Computed values

A surface Ti atom (bonded to 5 N, and to Cl of the adsorbate; 0.1 Å below the adsorbate-free surface's top heavy atom; one of 3 alike) beside intact adsorbed BCl3 on bare, unpassivated (100) TiN (0.86 nm⁻² coverage) was studied in PBEsol ΔSCF on r2SCAN+rVV10 geometries (remark: its lab check passed, but had no case like this), where its Ti 2p3/2 BE shift from the substrate signal equals 0.03 eV.